compound; symmetry; functional; calculated band gap [eV]
Nb3B2C2; R-3m, No. 166; rev-vdW-DF2; 0.00